Calculations on an H atom (of a hydroxyl; nearest O at 0.966 and 2.90 Å; its O has In at 2.23 Å (which has 5 O), In at 2.26 Å (5 O), Zn at 2.37 Å (4 O)) at interstitial H (charge +1; as a hydroxyl; nearest metals In at 2.7 Å, In at 2.8 Å, Zn at 2.9 Å, In at 3.2 Å and In at 3.6 Å) in a-InGaZnO4 (low density, 4.75 g/cc) with r²SCAN (remark: such values missed their lab check, which had only other elements; a learned potential made the glass; includes a lasting rearrangement of the glass) yield a C_Q(²H) of 0.308 MHz and an electric-field-gradient (EFG) asymmetry η of 0.02.